DFT results

SevenNet-0+D3(BJ) (machine-learned potential) run on Ba2OP2Sr2 (I4/mmm), biaxial ε∥ = +1%, (001) plane finished: volume = 28 Å³ per atom
HSE06 hybrid DFT run on Al2Se4Te (I4/m), under an applied pressure of 1.5 GPa finished: calculated band gap = 2.2 eV
DFT-LDA run on GaMn6Si3Sn2 (Cmmm), under an applied pressure of 16 GPa finished: calculated band gap = 0.0 eV
HISS run on YAgS2 (P2/m) finished: calculated smallest direct gap = 3.506 eV
r2SCAN meta-GGA run on lithium tetraselenophosphate (Li3PSe4) (Pmn2_1), under an applied pressure of 1.5 GPa finished: lowest optical phonon at the zone centre (negative if imaginary) = 40.13 cm⁻¹, mean electronic relative permittivity = 4.702, long-wavelength refractive index (mean over directions) = 2.168
AM05+SOC run on InNb6Ti (Pm-3) finished: density of states within about 0.2 eV of the Fermi level = 1.248 states/eV per atom
DFT (PBEsol) run on Ca2PtO4 (Cmmm) finished: bulk modulus = 105 GPa
r2SCAN meta-GGA run on Al2Be2N3P3Si2 (P1) finished: long-wavelength refractive index (mean over directions) = 2.757
DFT (PBEsol) run on GaAl3Sb3As (Pmm2), +1.5% biaxial strain in the (100) plane, other dimensions held finished: calculated smallest direct gap = 0.383 eV
HSE06 hybrid DFT run on ordered Si0.25Ge0.75O2 (P-4) (remark: without LO-TO splitting) finished: highest zone-center phonon = 1067 cm⁻¹
MACE-MPA-0 (machine-learned potential) run on Cs2Pd2RbS4Tl (Cm) finished: volume = 29 Å³ per atom
HSE06 hybrid DFT run on Cr5Ga2Hf (P-4m2) finished: formation energy = 0.8 eV per atom